Computed values

Calculations on gaseous Ru(OH)4⁺ (doublet, cation of: tetrahydroxoruthenium) with ωB97X-D3(BJ) yield a shortest Ru-O distance (center to ligand) of 1.779 Å, a longest Ru-O distance (center to ligand) of 1.822 Å, a smallest O-Ru-O angle of 87 degrees and a largest O-Ru-O angle of 120 degrees. Calculations on gaseous Ru(OAc)3⁺ (triplet, cation of: tris(acetato)ruthenium) with ωB97X-D3(BJ) yield a shortest Ru-O distance (center to ligand) of 1.957 Å, a longest Ru-O distance (center to ligand) of 2.058 Å, a smallest O-Ru-O angle of 65 degrees and a largest O-Ru-O angle of 166 degrees.